DFT results

[DFT-r2SCAN] Ag3Zn3Al (space group P63/m), (0001) surface, 4.4 Å film: calculated band-gap energy = 0.00 eV
[DFT-HSE06] ordered Y₃Ta₀.₅Nb₀.₅O₇ (space group C2): calculated band-gap energy = 4.67 eV
[DFT-HSE06] In₄Pt (space group P4/nbm): calculated band-gap energy = 0.00 eV
[DFT-HSE06] Al₃Mn₃Si₂Ge (space group Fmm2): calculated band-gap energy = 1.99 eV
[HSE06+D3(BJ)] ordered Sn₀.₂₅Ge₀.₇₅SeS (space group P1): calculated band-gap energy = 2.46 eV
[DFT-HSE06] InMg₂N (space group P6₃/mmc), (112̄0) surface plane, 6.4 Å film: calculated band-gap energy = 0.00 eV
[LMBJ] Cd2Hg4S5Te (space group P3): calculated band-gap energy = 1.07 eV
[r2SCAN+D3(BJ)] AlYCO (space group P6₃mc), (112̄0) surface plane, 5.1 Å film: calculated band-gap energy = 0.90 eV
[BLYP] GeCSi6 (space group Cmm2): calculated band-gap energy = 0.00 eV
[DFT-PBEsol] NiNbTa (space group Fmmm), (110) surface plane, 6.3 Å film: calculated band-gap energy = 0.00 eV
[N12-SX] MnO2 (space group Fd-3m) (remark: not the ground state): calculated band-gap energy = 2.29 eV [measured: MnO2 (β, P42/mnm): band gap 0.26 eV]
[r2SCAN+SOC] AlZn₂PdY₄ (space group R3̄m): calculated band-gap energy = 0.00 eV
[DFT-r2SCAN] AlAu₂ (space group Pnma), (001) surface plane, 17.7 Å film: calculated band-gap energy = 0.00 eV [measured: bulk AlAu2 (phase not stated): band gap 0 eV (metallic, no gap)]
[DFT-HSE06] SnCo₃Ta₂, (10-10) film, about 13 Å thick (on the ordered crystal's own axes), with Ir for the outermost Co: calculated band-gap energy = 0.00 eV
[HSEsol] ordered MoSe₁.₇₅S₀.₂₅ (space group R3m), sheet, 2 layers: calculated band-gap energy = 1.80 eV
[DFT-HSE06] InAu₁₂Si (space group R3̄): calculated band-gap energy = 0.00 eV
[BEEF-vdW] NiCoCr₆Nb₂Ta₂ (space group P2/m): calculated band-gap energy = 0.00 eV
[DFT (LDA)] ordered Cd₀.₂₅Mg₀.₅Zn₀.₂₅Te (space group Pmm2): calculated band-gap energy = 1.27 eV
[WC] Zn₂CuBa (space group R3̄m): calculated band-gap energy = 0.00 eV
[optB88-vdW] GaNbHf₂ (space group P4/mmm), (110) surface plane, 12.1 Å film: calculated band-gap energy = 0.00 eV
[r2SCAN+SOC] CuSrP (space group P6̄m2): calculated band-gap energy = 0.00 eV
[DFT-HSE06] ordered Cs₀.₅NaLi₁.₅Bi (space group P3m1): calculated band-gap energy = 0.44 eV
[vdW-DF] Mn₃Sr₂As₂O₂ (space group I4/mmm), (100) surface plane, 3.9 Å film: calculated band-gap energy = 0.00 eV
[HISS+SOC] Ti₂Sr₂AsSbOF₂ (space group I4mm): calculated band-gap energy = 0.00 eV